First-principles data

When Cr1 O4 Sc1(110) surface (space group I4₁/amd, #141) (thickness t = 7.2 Å) is calculated with HSE06 (remark: doubtful: it includes the strain energy of another functional's geometry), the surface energy per unit area is 0.8 J/m².
We ran MACE-MPA-0 (machine-learned potential) on B2 C2 Fe1 Mn3 (space group Pm, #6) (remark: doubtful: it relaxed to a cell whose proportions differ from the given one's by over 8%) and found that its atomic volume is 7 A^3/atom.
We ran HSE06 on Ca2 N2 Rh1(001) surface (space group I4/mmm, #139) (thickness t = 6.1 Å) (remark: doubtful: it includes the strain energy of another functional's geometry) and found that its surface energy per unit area is 0.8 J/m².
When La1 Pd1 Pt4 (space group P6/mmm, #191) is calculated with PBEsol, the bulk modulus K is 194 GPa.
We ran TM on a Cl dopant on a S site (site 2 of 5) in a sheet of S10 Sn4 Zr1 (substituted fraction x = 1/20) (remark: doubtful) and found that its total magnetic moment per cell is 0.333 μB and its max. atomic spin moment ms is 0.042 μB.
When a neutral Sc-on-Y antisite (6-fold site) in Y3ScO6 (space group Cmc21) (40-atom cell, from the pure elements) is calculated with r2SCAN+rVV10, the formation energy is 0.3 eV.
When a neutral Y vacancy in a sheet of YFBr2 (36-atom cell) is calculated with r²SCAN, the conduction band minimum below the vacuum level is 6.9 eV.
When a sheet of LiCrBr4 is calculated with r²SCAN, the calculated largest eigenvalue gap in the neighborhood of the Fermi level is 1.333 eV and the calculated energy separation between the highest filled and lowest empty states is 1.333 eV.
We ran PBEsol on Ga1 In8 Sn6 (space group R3̄, #148) and found that its min. optical phonon freq. at Γ (imag. as negative) is 18.50 cm^-1.
When Pd3 Ti1 V5 (space group Fmm2, #42) is calculated with MACE-MPA-0 (machine-learned potential) (remark: doubtful: it relaxed to a cell whose proportions differ from the given one's by over 8%), the heat of formation is -0.1 eV/atom.
When Co2 Mo1 Rh1(112̄0) surface (space group P3m1, #156) (thickness t = 5.3 Å) is calculated with SOGGA, the density of states within about 0.2 eV of the Fermi energy is 1.315 states/eV per atom, the spin polarization ratio near the Fermi energy is -37.23 % and the max. atomic spin moment ms is 1.935 μB.
We ran r²SCAN on Ag1 Cu2 In2 Ni1 (space group P3m1, #156) and found that its unit cell dimension a is 4.413 Å, its lattice parameter c is 5.457 Å, its density ρ is 9.443 g/cm3, its mean NN distance is 2.639 Å and its minimum distance between any two atoms is 2.597 Å.